formula	symmetry	system	method	result
Hf4AlGe7	C2	Si substituting for Al, 1 in 4	DFT-r2SCAN	cell parameter a 5.328 Å; lattice parameter b 5.325 Å; length of lattice vector c 15.16 Å; mean dopant–neighbour distance over the 12 closest atoms 2.963 Å; relative change in volume per atom -0.077 %
stannite-type Cu₂CdGeTe₄	-	Tl incorporated on the Cd sublattice, site fraction 1/4	DFT-r2SCAN	cell parameter a 6.231 Å; length of lattice vector c 11.97 Å; mean dopant–neighbour distance over the 4 closest atoms 2.983 Å; relative change in volume per atom 1.402 %
Ga₂Al₂NP₃	#156	C incorporated on the P sublattice (next to 1 Al and 3 Ga), doped with 8.33% carbon	DFT-r2SCAN	cell parameter a 3.619 Å; length of lattice vector c 12.08 Å; mean dopant–neighbour distance over the 4 closest atoms 1.987 Å; relative change in volume per atom -3.634 %
TaRhCu2	I-4m2	-	DFT-r2SCAN	cell parameter a 3.761 Å; length of lattice vector c 7.662 Å
MgZr	-	(001) surface slab, ≈10-Å-thick layer, film plane {100} in the underlying cubic frame	DFT-PBEsol	cell parameter a 3.054 Å; average nearest-neighbour interatomic distance 3.054 Å; thickness between the outermost atoms 6.966 Å
CsRb₄I₅	#71	-	DFT-HSE06	cell parameter a 9.220 Å; lattice parameter b 26.61 Å; length of lattice vector c 5.311 Å
YZnPS	#166	-	HSE06+D3	cell parameter a 4.015 Å; length of lattice vector c 37.67 Å; D_calc 4.117 g/cm3; average nearest-neighbour interatomic distance 2.516 Å; average spacing between neighboring layers 12.56 Å
Hf₃SnS₈	#10	-	rVV10	cell parameter a 5.870 Å; lattice parameter b 3.681 Å; length of lattice vector c 12.84 Å
Ga₅N₂As₂Sb	#8	-	DFT-r2SCAN	cell parameter a 12.31 Å; lattice parameter b 3.746 Å; length of lattice vector c 9.232 Å; D_calc 5.829 g/cm3; average nearest-neighbour interatomic distance 2.182 Å; lattice angle β of the conventional cell 119.8 degrees
HfZr₃P₄	#221	Sb incorporated on the P sublattice (next to 2 Hf and 4 Zr), site fraction 1/16	DFT-r2SCAN	cell parameter a 5.312 Å; mean dopant–neighbour distance over the 6 closest atoms 2.833 Å; relative change in volume per atom 2.171 %
CuSeO4	P-1	N substituting for O (site 2 of 4), 1 in 24	DFT-r2SCAN	cell parameter a 4.803 Å; lattice parameter b 5.017 Å; length of lattice vector c 7.438 Å; average distance from the impurity site to its closest neighbour 1.728 Å; relative change in volume per atom 0.399 %
Ti₂IrRhCo₂Al₂	#115	Nb incorporated on the Ti sublattice, site fraction 1/8	DFT-r2SCAN	cell parameter a 4.244 Å; length of lattice vector c 5.998 Å; mean dopant–neighbour distance over the 8 closest atoms 2.613 Å; relative change in volume per atom 0.964 %